| Formula | System | Method | Remark | Result |
|---|---|---|---|---|
| La_Si in an amorphous HfO2/amorphous SiO2 stack between TiN(001) electrodes with 1.7 excess O per nm² | 3.5 Å from the electrode's outer plane at interface 2 (with the amorphous SiO2), in the amorphous SiO2, at a site bonded to 4 O, 8.6×10¹³ per cm² | HSE06 | one site in one model; the defect moves or rebonds away from this site; includes another atom's leaving its site; a hybrid's energy for a metal is a doubtful reference; not checked against measurements | formation energy at the electrode's Fermi level (against double hcp La and Si) -0.99 eV |
| N on O's site in a stack of monoclinic HfO2(010) between TiN(001) electrodes with 7.5 more O per nm² | in monoclinic HfO2, 7.4 Å from the outermost electrode layer at interface 1, site with 3 Hf nearest neighbours, areal density 9.4×10¹³ cm⁻² | LAK | one site in one model; not checked against measurements | formation energy at the electrode's Fermi level (against N2 molecules and O2 molecules) 4.45 eV |